Simulation summary

amorphous InGaZnO4 of low density (5.53 g/cm³), O atom (neighbours In at 2.07 Å (which has 4 O), In at 2.13 Å (5 O), In at 2.13 Å (5 O); 2.58 Å from the defect) at an O vacancy with one H 3.2 Å away (charge 0; as H on metal; the missing O was bonded to 3 In and 1 Ga; the metals nearest to the vacant site are In at 1.9 Å, Zn at 2.1 Å, In at 2.3 Å, Ga at 3.0 Å and Ga at 3.5 Å)
functional: HSE06 on r²SCAN geometries
remark: a learned potential made the glass; this form is never the stable one in HSE06
local s spin magnetization inside the PAW sphere: 0.012 electrons
p contribution to the atom's net spin in its projector augmented-wave (PAW) sphere: 0.051 electrons